Task: estimate the PET-OMat-S (machine-learned potential) result for hexagonal PbAgLu (space group P63mc).
Answer: formation energy per atom -0.3 eV atom⁻¹

Task: estimate the SevenNet-l3i5 (machine-learned potential) result for trigonal Al2Fe3Mn (space group P-3m1) (remark: without LO-TO splitting).
Answer: highest-frequency Γ mode without LO–TO splitting 394 1/cm

Task: estimate the MACE-MPA-0 (machine-learned potential) result for La2Pd3ZnSb4 (space group P-4m2) (remark: without LO-TO splitting).
Answer: highest-frequency Γ mode without LO–TO splitting 196 1/cm

Task: estimate the r2SCAN+rVV10 result for monoclinic PtCoBr6 (space group C2/m) (spins ferromagnetic).
Answer: total magnetic moment per atom 0.4 μB/atom

Task: estimate the rev-vdW-DF2 result for orthorhombic Cu3IrTa4 (space group Pmmm) (+2.25% uniaxial strain along [010], other dimensions held).
Answer: DOS within ~0.2 eV of E_F 0.771 states/eV per atom

Q: What does DFT-r2SCAN give for Ag5SbO4S (space group P4/nmm) (remark: doubtful: two programs disagree under PBEsol)?
A: The formation energy per atom is -0.5 eV atom⁻¹.

Q: What does r2SCAN+D3(BJ) give for SnI2O3S2 (space group P3121)?
A: The calculated lowest direct bandgap is 1.404 eV.

Q: What does HSE06+D3(BJ) give for LiCoCl3 (space group Cmc21) (spins ferromagnetic)?
A: The total magnetic moment per atom is 0.6 μB/atom.